Computed values

Task: estimate the PBEsol result for TiTaRu2 [P4/mmm].
Answer: Debye temperature (elastic) 363.4 K

Task: estimate the r2SCAN result for hexagonal Y₂O₂S [P3̄m1, trigonal].
Answer: calculated min. direct gap 3.768 eV